Crystal  Space group  System  Method  Remark  Isotropic hyperfine constant a(²⁹Si) [MHz]  Anisotropic ²⁹Si hyperfine constant b (A∥ = a + 2b) [MHz]
4H-silicon carbide  P6_3mc, #186  Si–N complex (SiC–NC), 4H polytype, charge 0, spin 1/2, on the hexagonal site of C and the quasi-cubic site of C, about Cs symmetry, nucleus: Si with 2 C at 1.87 Å, 1 N at 1.91 Å and 1 Si at 2.17 Å, with the most spin  r²SCAN on HSE06 geometries  this charge is never the stable one; the isotropic part lacks core polarization  -118  -17.0
diamond cubic silicon  Fd-3m, #227  Ni–Zn complex (Ni(i)–Zn(Si)), charge -1, spin 1/2, about Cs symmetry, nucleus: Si with 1 Ni at 2.32 Å, 3 Si at 2.33 to 2.36 Å and 1 Zn at 2.52 Å, 2.32 Å from the atom with the most spin, mean of 2 alike  hybrid DFT (HSE06)  the isotropic part lacks core polarization  -30.9  -15.6